Computed values

| Formula | System | Theory | Remark | Result |
|---|---|---|---|---|
| gaseous N2O | name: nitrous oxide | G0W0@ωB97X-D3(BJ)//ωB97X-D3(BJ) | not checked against measurements | E<sub>B</sub> of occupied level 4 (numbered from the HOMO, degenerate levels grouped) 20.2 eV; E<sub>B</sub> of occupied level 5 (numbered from the HOMO, degenerate levels grouped) 33.4 eV; E<sub>B</sub> of occupied level 6 (numbered from the HOMO, degenerate levels grouped) 38.3 eV |
| gaseous GeH3F | name: fluorogermane | G0W0@ωB97X-D3(BJ)//ωB97X-D3(BJ) | not checked against measurements | E<sub>B</sub> of occupied level 4 (numbered from the HOMO, degenerate levels grouped) 35.8 eV |